At the rev-vdW-DF2 level, substitutional Hf at the Ti site 0.4 Å below the Si/Ti-terminated TiSi(210) surface (axes labelled so that b < c < a) (remark: this method missed its lab check on pure metals) shows a substitution energy (Hf taken from solid Hf, Ti returned to solid Ti) of 0.15 eV and a segregation energy (from the like site 5.1 Å deep, negative if this site is favored) of 0.04 eV.

At the rev-vdW-DF2 level, one Pt_Si substitutional defect in the outermost atomic plane of the C49-TiSi₂(021) surface with Si termination (lattice constants in the order a < c < b) (remark: this method missed its lab check on pure metals; the real surface would probably be partly covered by its own adatoms) shows a substitution energy (Pt taken from solid Pt, Si returned to solid Si) of -0.02 eV and a segregation energy (from the like site 5.4 Å deep, negative if this site is favored) of -0.41 eV.

According to BEEF-vdW on rescaled rev-vdW-DF2 geometries, substitutional Sc at the Rh site 0.2 Å below the Al/Rh-terminated RhAl(110) surface (remark: the same calculation in rev-vdW-DF2 missed its lab check on pure metals) has a substitution energy (Sc taken from solid Sc, Rh returned to solid Rh) of 0.94 eV and a segregation energy (from the like site 4.3 Å deep, negative if this site is favored) of -1.36 eV.

According to r²SCAN+rVV10 on rescaled rev-vdW-DF2 geometries, substitutional F at a top-layer Al site of the Al-terminated NiAl(100) surface (remark: the same calculation in rev-vdW-DF2 missed its lab check on pure metals; the clean slab may be magnetic; metastable, as the impurity lies over 1 eV lower away from the site) has a substitution energy (F taken from gaseous HF minus ½ H2, Al returned to solid Al) of 1.87 eV.

At the r²SCAN level, Zn on W's site in amorphous Ta40W35Si25 (mean over sites) (remark: not checked against measurements; a learned potential made the glass; only 2 sites gave a value) shows a substitution energy (against bulk Zn and bulk W) of 0.28 eV.

According to r²SCAN+rVV10 on rescaled rev-vdW-DF2 geometries, Co in place of one N atom 4.3 Å below the TiN(100) surface (remark: the same calculation in rev-vdW-DF2 missed its lab check on pure metals; a lower state may have been missed; a lower magnetic state may have been missed) has a substitution energy (Co taken from ferromagnetic solid Co, N returned to gaseous NH3 minus 3/2 H2) of 5.31 eV.

At the rev-vdW-DF2 level, Ag in place of one Ni atom 5.0 Å below the Ni/Si-terminated NiSi(010) surface (axes b < a < c) (remark: this method missed its lab check on pure metals) shows a substitution energy (Ag taken from solid Ag, Ni returned to ferromagnetic solid Ni) of 2.31 eV.

At the rev-vdW-DF2 level, one H atom in Cu(100) (substitutional site, top surface layer) (H displaced to one side of the vacant site, energy includes forming the vacancy) (remark: this method missed its lab check on pure metals) shows a substitution energy (H taken from gaseous ½ H2, Cu returned to solid Cu) of 0.32 eV and a segregation energy (from the like site 5.4 Å deep, negative if this site is favored) of -0.96 eV.

At the r²SCAN level, an Be atom occupying an Cu site in amorphous Cu₅₀Ta₅₀ (averaged over the different sites) (remark: not checked against measurements; a learned potential made the glass; only 2 sites gave a value) shows a substitution energy (against bulk Be and bulk Cu) of -0.19 eV.

At the RPBE on rescaled rev-vdW-DF2 geometries level, one Nb atom in Mo(100) (substitutional site, top surface layer) (remark: the same calculation in rev-vdW-DF2 missed its lab check on pure metals; a whole plane shifted sideways, so it may depend on the slab's size) shows a substitution energy (Nb taken from solid Nb, Mo returned to solid Mo) of -0.47 eV and a segregation energy (from the like site 4.6 Å deep, negative if this site is favored) of -0.26 eV.

According to BEEF-vdW on rescaled rev-vdW-DF2 geometries, Ir_Al antisite 4.4 Å below the Al/Ir-terminated IrAl(110) surface (remark: the same calculation in rev-vdW-DF2 missed its lab check on pure metals) has a substitution energy (Ir taken from solid Ir, Al returned to solid Al) of 3.92 eV.

According to RPBE on r²SCAN geometries, Zn on Ni's site in amorphous Ni60Nb40 (mean over sites) (remark: not checked against measurements; a learned potential made the glass; only 2 sites gave a value) has a substitution energy (against bulk Zn and bulk Ni) of 0.48 eV.